Crystal, Space group, Case, Theory, Remark, Result
gas-phase reaction Ti(OMe)3(OEt) → Ti(OMe)3 + OEt, -, -, a collision-limit estimate on ωB97M(2)//PBE0-D3(BJ), not checked against measurements, "log10 k_∞ (s⁻¹), upper bound, 200 °C -23.1; log10 k_∞ (s⁻¹), upper bound, 300 °C -15.4; log10 k_∞ (s⁻¹), upper bound, 400 °C -10.1"
α-Al2O3, -, "complex formed by Mg replacing Al and Mg replacing Al (Mg_Al–Mg_Al), in its lowest form at each charge", hybrid DFT (HSE06), the supercell may bias an open shell's anisotropy; not checked against measurements, "formation energy change ΔE_form of the defect in charge state 0 for a -1.5% hydrostatic change in cell volume 248 meV; formation energy change ΔE_form of the defect in charge state 0 for a +1.5% hydrostatic change in cell volume -250 meV; formation energy at -2% (001) biaxial strain relative to the unstrained crystal, q = 0 468 meV; formation energy at +2% (001) biaxial strain relative to the unstrained crystal, q = 0 -569 meV; E_form(ε = -1%) − E_form(ε = 0), uniaxial σ ∥ [100], q = 0, lowest-energy orientation 54 meV; E_form(ε = +1%) − E_form(ε = 0), uniaxial σ ∥ [100], q = 0, lowest-energy orientation -115 meV"
pristine TiN(100), -, "surface Ti atom (bonded to 5 N, and to O of the adsorbate; 0.3 Å above the adsorbate-free surface's top heavy atom) beside intact adsorbed MoOCl4, coverage 0.86 per nm²", r2SCAN+rVV10, "partly dissociated, with a bond stretched by over 18%; may be in another magnetic state", distance from Ti to its nearest bonded N neighbour 2.08 Å; Ti-N bond length (max) 2.40 Å; length of the Ti-O bond to the adsorbed species 1.75 Å
"a-HfO2 carrying 6.7 OH nm⁻², 3.3 nm⁻² of which were then replaced by Cl", -, "recoil ejection of HfCl2 from the surface, kick along the outward normal to the group HfCl2 as a whole with ligands that it shared with its neighbours, which has 5 Hf-O and 2 Cl-Hf bonds to the surface and whose Hf lies 3.39 Å below the highest atom, 1.19 nm² cell at 0 K, one trajectory after a recoil of 19.18 eV, the departing fragment being the kicked atoms with any ligands that hung on them, less any that have broken away", r2SCAN molecular dynamics, "may be off, as the trajectory didn't conserve energy well; a learned potential made the glass", normal kinetic energy of the departing fragment at 14.8 fs 16.04 eV; normal kinetic energy of the departing fragment at 29.8 fs 11.89 eV; normal kinetic energy of the departing fragment at 46.3 fs 8.87 eV; normal kinetic energy of the departing fragment at 67.3 fs 7.12 eV; normal kinetic energy of the departing fragment at 88.3 fs 6.43 eV; normal kinetic energy of the departing fragment at 112.3 fs 4.84 eV
amorphous SiO2 with a surface OH density of 4.1 nm⁻², -, "band of the bend of OH bonded to Si (mixed with the rock of CH3 bonded to C; rock of CH2 bonded to C and N; the higher in wavenumber of 2 such; 2 modes per cell) at the reacting site after the step O-H* + SiMe3(NEt2) → O-SiMe2(NEt2)* + CH4, 1.5 nm² cell", r2SCAN+rVV10, "such values missed their lab check in r2SCAN+rVV10; one small patch, and a learned potential made the glass; the product may have lower forms", harmonic freq. (intensity-weighted avg.) 1219 cm⁻¹
Ta(CH3O)2(NH2)_ad on N-term. ε-TaN(10-11), -, -, r2SCAN+rVV10//rev-vdW-DF2, the same calculation in rev-vdW-DF2 missed its lab check, "formation energy E_f with respect to solid tantalum and gaseous CH4, H2O, NH3 and H2 -2.81 eV"
amorphous phase of In-Ga-Zn-O with 1:2:1 cation stoichiometry, -, "O atom (bonded to 1 In and 2 Ga; 3.43 Å from the defect) at an O vacancy holding one H (charge -1; as H on metal; the missing O was bonded to 1 In and 2 Ga; nearest metals Ga at 1.7 Å, Ga at 2.1 Å, Ga at 2.5 Å, In at 3.2 Å and In at 3.4 Å)", DFT (r2SCAN), "such values missed their lab check; a learned potential made the glass; metals trap two of the electrons, and in HSE06 such forms are almost never as stable as charge +1; includes a lasting rearrangement of the glass", ¹⁷O quadrupole coupling constant (C_Q) 5.53 MHz; EFG asymmetry parameter η 0.65
alpha-GaN, -, "complex formed by Zn replacing Ga and Sc replacing Ga (Zn_Ga–Sc_Ga), charge 0, spin 1/2, about Cs symmetry, nucleus: Ga with 4 N at 1.93 to 1.96 Å, 1.95 Å from the atom with the most spin", PBEsol on HSE06 geometries, -, ⁶⁹Ga nuclear quadrupole coupling eQV_zz/h 10.6 MHz; local spin population from Voronoi analysis -0.001 electrons
reaction Ru(acac)3* → Ru(CH3C(O)CC(CH3)O)(acac)2* + H* on Al-terminated RuAl(100) precovered with 2.5 CH3 per nm², -, "1.61 nm² cell, acac: acetylacetonate", optB88-vdW//rev-vdW-DF2, the same calculation in rev-vdW-DF2 missed its lab check on clean surfaces' barriers; any barrier to entering the layer is left out, apparent activation energy relative to the gas-phase reactant -1.91 eV
CoSi2, Fm-3m, "Ir on Si's site, rich limits set by the pure elements or spontaneous vacancies, ignoring other compounds", optB86b-vdW on r2SCAN geometries, not checked against measurements, heat of solution of bulk iridium at the Co-rich limit 0.13 eV; heat of solution of bulk iridium at the Si-rich limit 0.81 eV
bare Ta(110), -, "ordered monolayer of the alkyne C8H6 (R-C≡CH → RCC* + ½ H2, R = phenyl), 4.35 molecules per nm², 2 per cell", optB88-vdW on rev-vdW-DF2 geometries, not checked against measurements; noisy by about 0.05 eV, bare-surface work function Φ_0 4.99 eV
Si2H6 on Mo3Si(110) with Si termination and an Br precoverage of 7.4 per nm², -, 1.35 nm² cell, r2SCAN+rVV10//rev-vdW-DF2, "a rough estimate, and no saddle; the path's top lies elsewhere", "energy required to push the molecule through the adsorbed layer, relative to the gas 0.62 eV"
additional iridium atom in the amorphous Y2O3 matrix, -, "charge +3, mean over cells' lowest sites", DFT (r2SCAN), this method missed its lab check; a learned potential made the glass, NN distance around Ir 1.98 Å
non-crystalline Ga-Zn oxide of metal composition Ga:Zn = 1:5, -, "Zn atom (bonded to 4 O; 2.53 Å from the defect) at an O vacancy (charge +2; the missing O was bonded to 4 Zn; nearest metals Zn at 1.6 Å, Zn at 1.9 Å, Zn at 2.2 Å, Zn at 2.5 Å and Zn at 3.1 Å)", LAK on r2SCAN geometries, such values missed their lab check; a learned potential made the glass; includes a lasting rearrangement of the glass, ⁶⁷Zn quadrupolar coupling constant C_Q 22.1 MHz
gaseous ZnCp, -, name: (cyclopentadienyl)zinc, binary-encounter-Bethe (BEB) theory on G0W0 levels//ωB97X-D3(BJ), not checked against measurements, total electron-impact ionization cross section at 8 eV 0.0295 Å²; total electron-impact ionization cross section at 10 eV 0.815 Å²; total electron-impact ionization cross section at 12 eV 1.79 Å²; total electron-impact ionization cross section at 15 eV 3.42 Å²; total electron-impact ionization cross section at 20 eV 6.42 Å²; total electron-impact ionization cross section at 30 eV 10.8 Å²
zincblende BP, F-43m, "N at an interstitial site (N_i), charge -1, no free-carrier scattering", r2SCAN + T-matrix and Boltzmann transport, "this method missed its lab check on dopants that give free carriers; may not be converged in the phonon mesh; rough, as an atom is too loosely held to be harmonic", "threshold defect concentration (10% decrease in lattice thermal conductivity κ_lat, 300 K) 7e+18 cm^-3; threshold defect concentration (50% decrease in lattice thermal conductivity κ_lat, 300 K) 1.2e+20 cm^-3"
zincblende Si0.5Ge0.5, -, "complex formed by H at an interstitial site and Sn replacing Ge (H_i–Sn_Ge), an ordered alloy, charge 0, spin 1/2, about C3v symmetry, nucleus: Si with 3 Ge at 2.39 to 2.40 Å and 1 Sn at 2.55 Å, 2.55 Å from the atom with the most spin, mean of 3 alike", DD-PBE0 on HSE06 geometries, this charge is never the stable one; sensitive to the k-mesh, local spin population from Voronoi analysis 0.028 electrons
amorphous phase of In-Ga-Zn-O with 1:3:6 cation stoichiometry, -, "O atom (neighbours Zn at 1.87 Å (which has 4 O), Zn at 1.97 Å (4 O), Zn at 2.03 Å (4 O), In at 2.23 Å (5 O); 3.72 Å from the defect) at an O vacancy (charge +2; the missing O was bonded to 1 In and 3 Zn; nearest metals Zn at 2.0 Å, Zn at 2.0 Å, In at 2.4 Å, Zn at 2.5 Å and Zn at 2.9 Å), 1 eV broadening, energy scale calibrated to ZnO's measured peak", LAK with a full core hole on r2SCAN geometries, not checked against measurements; a learned potential made the glass, "O K-edge absorption cross section at the 1st of 4 peaks 0.92 Mb; O K-edge XANES peak height (absolute cross section, 2nd of 4 peaks) 0.76 Mb; absolute height of the 3rd of 4 oxygen K-edge absorption peaks 0.80 Mb; σ_abs at the 4th of 4 O K-edge maxima 0.45 Mb"
SiC, P63mc, "As on Si's site at the Si core of the basal 90° Shockley partial, 4H polytype, Burgers vector 1/3⟨1-100⟩, line along ⟨11-20⟩, glide plane (0001), core structure: glide set, with the single-period reconstruction, one defect per 12.3 Å of line", DFT (r2SCAN), this method missed its lab check in Si, binding energy to the dislocation in charge state +1 (positive = attractive) 0.89 eV
(111)-oriented germanium in which every top surface atom carries one H atom, -, "etch step H(g) → H (on the site's neighbour Ge), with the surface's Ge-Ge parted (the first reaction of H• near the Ge-Ge back bond of (*Ge)3GeH), 1.25 nm² cell", r2SCAN+rVV10, this method missed its lab check on barriers; another bond may react more easily; no saddle was found; semilocal DFT tends to lower or remove radicals' barriers, E_act (measured from the beginning of the reaction pathway) 0.00 eV
O3≡Si• dangling bond near the SiO2/Si(110) interface, -, "4.3 Å into the amorphous SiO2 from interface 2, total charge 0, reaction: Si-H + H2O → Si-OH + H2", r2SCAN + transition-state theory with a kT/h prefactor, one path at one site in one model; may include a change elsewhere in the stack; not checked against measurements, log10(k_rev/s⁻¹) with zero-point energy correction at 125 °C -14.6; log10(k_rev/s⁻¹) with zero-point energy correction at 400 °C -3.1
O vacancy decorated with H and F near the interface of amorphous SiO2 on amorphous InGaZnO4, -, 0.3 Å into the amorphous SiO2 from interface 1, DFT (r2SCAN), one site in one model; shallow levels aren't counted, only stable charge state within the gap of amorphous InGaZnO4 2 e
rutile TiO2, P42/mnm, "vacancy of Ti, net spin 0 μB at charge -2 and 1 μB at charge -3, in a metastable form at charge -3", HISS, "one charge is never the lowest (negative U); depends on the cell's size; the host also self-traps holes; such barriers missed their lab check, and real ones can be far lower", classical hole capture barrier at charge -3 from the configuration coordinate diagram 1.21 eV
non-crystalline Ga-Zn oxide of metal composition Ga:Zn = 1:1, -, "O atom (bonded to 2 Ga and 1 Zn at 1.86 to 1.97 Å), defect-free, quenched sample 8", HSE06 on r2SCAN geometries, such values missed their lab check; a learned potential made the glass, ¹⁷O quadrupole coupling constant (C_Q) 5.47 MHz